* baddeleyite-type hafnia, Mg_Hf-Ti_Hf pair, M_tot = 0 μ_B at q = 0, M_tot = 1 μ_B at q = -1, metastable state at q = -1: DD-r2SCAN (remark: one charge is never the lowest (negative U); such values missed their lab check) lattice relaxation energy in charge state 0, starting from the relaxed structure of charge state -1 1.14 eV, S (q = 0, from the q = -1 geometry) 20, ħΩ (charge 0, 0/-1 configuration coordinate) 51 meV, lattice relaxation energy in charge state -1, starting from the relaxed structure of charge state 0 1.18 eV, S (q = -1, from the q = 0 geometry) 22, ħΩ (charge -1, 0/-1 configuration coordinate) 50 meV
* sapphire (aluminum oxide), Te_O center, spin magnetic moments of 0 and 1 μB in charge states +6 and +5, respectively: DD-r2SCAN (remark: it has rearranged away from the named sites; the same atoms are lower as another defect; an unsure charge correction; such values missed their lab check) lattice relaxation energy in charge state +6, starting from the relaxed structure of charge state +5 1.72 eV, S (q = +6, from the q = +5 geometry) 43, ħΩ (charge +6, +6/+5 configuration coordinate) 33 meV, lattice relaxation energy in charge state +5, starting from the relaxed structure of charge state +6 2.40 eV, S (q = +5, from the q = +6 geometry) 79, ħΩ (charge +5, +6/+5 configuration coordinate) 27 meV
* bixbyite indium(III) oxide (Ia-3, cubic), Hg_In center, In site type: 6 × O at mean 2.19 Å, spin polarization 1 μB at q = 0 and 0 μB at q = -1: HSE06 (remark: such values missed their lab check) lattice relaxation energy in charge state 0, starting from the relaxed structure of charge state -1 0.77 eV, S (q = 0, from the q = -1 geometry) 19, ħΩ (charge 0, 0/-1 configuration coordinate) 35 meV, lattice relaxation energy in charge state -1, starting from the relaxed structure of charge state 0 0.89 eV, S (q = -1, from the q = 0 geometry) 23, ħΩ (charge -1, 0/-1 configuration coordinate) 35 meV